Calculated properties

1. monoclinic tantalum niobium bismuth nitride (TaNb₃BiN₃) (Cm, No. 8): DFT-PBEsol DOS within ~0.2 eV of E_F 0.327 states/eV per atom, shear modulus (VRH average) 76.67 GPa, Young's modulus E in the Hill approximation 193.9 GPa, Hill-averaged Poisson ratio 0.264, v_L (polycrystal) 4.884 km/s, transverse wave speed c_T in a polycrystalline solid 2.764 km/s
2. cubic palladium copper arsenide (PdCu₄As) (F4̄3m, No. 216): DFT-PBEsol DOS within ~0.2 eV of E_F 0.424 states/eV per atom
3. trigonal AsGa₄N₃ (P3m1, No. 156), -3% uniaxial strain along [1-100]: DFT (LDA) DOS within ~0.2 eV of E_F 0.131 states/eV per atom
4. tetragonal intermetallic NiAu₃ (P4/mmm, No. 123), -1.5% biaxial strain in the (001) plane: DFT-r2SCAN DOS within ~0.2 eV of E_F 0.562 states/eV per atom, mean Fermi speed 5.392 10⁵ m/s, E_strained − E_unstrained 1.535 meV per atom, mean in-plane normal stress in the tension-positive convention -0.954 GPa